DFT results

DFT-PBEsol run on lonsdaleite Si(10-10) surface, 13.3 Å film, hydrogen-capped finished: surface energy referenced to the bulk and molecular H2 = 0.195 J/m²
PET-OMAD-S (machine-learned potential) run on ordered Ge0.25Si0.75(100) surface in Fmm2, 7.8 Å film, hydrogen-capped finished: surface energy referenced to the bulk and molecular H2 = 0.202 J/m²
PW91 run on Ge-IV(110) surface, 10.0 Å film, hydrogen-capped (remark: doubtful: it includes the strain energy of another functional's geometry) finished: surface energy referenced to the bulk and molecular H2 = 0.225 J/m²
MACE-MPA-0 (machine-learned potential) run on ordered Si0.5Ge0.5(010) surface in Amm2, 13.9 Å film, hydrogen-capped finished: surface energy referenced to the bulk and molecular H2 = 0.184 J/m²
DFT-r2SCAN run on Sn2GeSi in R3m, (11-20) surface, 4.2 Å film, hydrogen-capped (remark: doubtful: it includes the strain energy of another functional's geometry) finished: surface energy referenced to the bulk and molecular H2 = 0.198 J/m²
DFT-PBE run on SnSi2Ge3(100) surface in I-4m2, 4.1 Å film, hydrogen-capped finished: surface energy referenced to the bulk and molecular H2 = 0.263 J/m²
MACE-MPA-0 (machine-learned potential) run on SnGe2 in P3m1, (11-20) surface, 4.2 Å film, hydrogen-capped finished: surface energy referenced to the bulk and molecular H2 = 0.302 J/m²
PET-MAD-S 1.6 (machine-learned potential) run on ordered Ge0.75Si0.25(11-20) surface in P3m1, 5.9 Å film, hydrogen-capped finished: surface energy referenced to the bulk and molecular H2 = 0.385 J/m²
DFT-r2SCAN run on GeSi5(100) surface in I-4m2, 3.9 Å film, hydrogen-capped (remark: doubtful: it includes the strain energy of another functional's geometry) finished: surface energy referenced to the bulk and molecular H2 = 0.174 J/m²
PET-OMat-S (machine-learned potential) run on SnGeSi4(010) surface in Imm2, 8.1 Å film, hydrogen-capped finished: surface energy referenced to the bulk and molecular H2 = 0.117 J/m²
PET-OMAD-S (machine-learned potential) run on ordered Sn0.5Si0.5(100) surface in Pmma, 4.3 Å film, hydrogen-capped finished: surface energy referenced to the bulk and molecular H2 = 0.285 J/m²
PET-OMAD-S (machine-learned potential) run on 2H-SiC(10-10) surface, 5.3 Å film, hydrogen-capped finished: surface energy referenced to the bulk and molecular H2 = -0.022 J/m²
DFT-PBEsol run on ordered Sn0.5Ge0.5(10-10) surface in P63mc, 3.7 Å film, hydrogen-capped finished: surface energy referenced to the bulk and molecular H2 = 0.346 J/m²
r²SCAN+SOC run on alpha-Sn in Fd-3m, (111) surface, 11.5 Å film, hydrogen-capped (remark: doubtful: it includes the strain energy of another functional's geometry) finished: surface energy referenced to the bulk and molecular H2 = 0.395 J/m²
WC run on lonsdaleite (C) in P63/mmc, (10-11) surface, 8.7 Å film, hydrogen-capped (remark: doubtful: it includes the strain energy of another functional's geometry) finished: surface energy referenced to the bulk and molecular H2 = -0.937 J/m²
DFT-PBE run on SnSiGe2 in I-42d, (110) surface, 8.4 Å film, hydrogen-capped finished: surface energy referenced to the bulk and molecular H2 = 0.338 J/m²
DFT-PBEsol run on SnSi5 in Imm2, (010) surface, 11.9 Å film, hydrogen-capped finished: surface energy referenced to the bulk and molecular H2 = 0.186 J/m²
DFT-r2SCAN run on SiGeC2 in P-4m2, (100) surface, 11.0 Å film, hydrogen-capped finished: surface energy referenced to the bulk and molecular H2 = -0.203 J/m²
DFT-PBEsol run on Ge2Si(100) surface in Imma, 5.9 Å film, hydrogen-capped finished: surface energy referenced to the bulk and molecular H2 = 0.294 J/m²
SevenNet-l3i5 (machine-learned potential) run on ordered Sn0.25Si0.75(100) surface in P2/m, 5.7 Å film, hydrogen-capped finished: surface energy referenced to the bulk and molecular H2 = 0.197 J/m²
PET-OMat-S (machine-learned potential) run on SnGeSi(100) surface in Imm2, 4.1 Å film, hydrogen-capped finished: surface energy referenced to the bulk and molecular H2 = 0.208 J/m²
PET-OMat-S (machine-learned potential) run on Ge5Si(11-20) surface in P3m1, 8.1 Å film, hydrogen-capped finished: surface energy referenced to the bulk and molecular H2 = 0.214 J/m²